Q: What does r²SCAN+rVV10 give for ErSI (space group Pmmn)?
A: The shortest Er–S bond length is 2.68 Å and the shortest Er–I bond length is 3.00 Å.